Computed values

According to PET-OMAD-S (machine-learned potential), Pb4SnSTe4 (No. 160) (remark: without LO-TO splitting) has a maximum zone-center phonon frequency (no LO-TO splitting) of 186 cm⁻¹.
At the r²SCAN level, Sr2MnTeO6 (No. 87) (remark: not the ground state; without LO-TO splitting) shows a maximum zone-center phonon frequency (no LO-TO splitting) of 682 cm⁻¹.
At the BEEF-vdW level, In3Al2AsSb4 (No. 160) (biaxially strained by -1.5% in the (0001) plane) (remark: without LO-TO splitting) shows a maximum zone-center phonon frequency (no LO-TO splitting) of 336 cm⁻¹.
According to HSE06, LaSnN (No. 129) (remark: without LO-TO splitting) has a maximum zone-center phonon frequency (no LO-TO splitting) of 503 cm⁻¹.
At the PBEsol level, Ga2Al2N3P (No. 156) (biaxially strained by +1.6% in the (0001) plane) (remark: without LO-TO splitting) shows a maximum zone-center phonon frequency (no LO-TO splitting) of 712 cm⁻¹.
According to PBEsol, RbY2CsS4 (No. 187) (remark: without LO-TO splitting) has a maximum zone-center phonon frequency (no LO-TO splitting) of 305 cm⁻¹.
According to PET-OMAD-S (machine-learned potential), BaPdCuGa (R3m) (remark: without LO-TO splitting) has a maximum zone-center phonon frequency (no LO-TO splitting) of 204 cm⁻¹.
According to r²SCAN, hexagonal delafossite YCuO2 (biaxially strained by +1% in the (0001) plane) (remark: without LO-TO splitting) has a maximum zone-center phonon frequency (no LO-TO splitting) of 732 cm⁻¹.